Formula & Case & Method & Remark & d$_{min}$(Ni–C) [angstrom] & max. Ni-C bond distance [angstrom] & min. Ni-O bond length (to surface) [angstrom] & d$_{max}$(Ni–O) to the surface [angstrom] & Height h above the top non-H atom of the adsorbate-free slab [angstrom] \\
\hline
hydroxyl-terminated α-Al$_{2}$O$_{3}$(0001) at a bridging OH coverage of 15.3 nm⁻² & Ni atom (in C5H5Ni; bonded to 5 C, and to 3 O of the surface) of the adsorbed product of the step O-H* + NiCp2 → O-Ni(C5H5)* + CpH, θ = 0.73 nm⁻² & r2SCAN+rVV10 & the product may have lower forms & 2.19 & 2.22 & 1.94 & 2.11 & 1.4 \\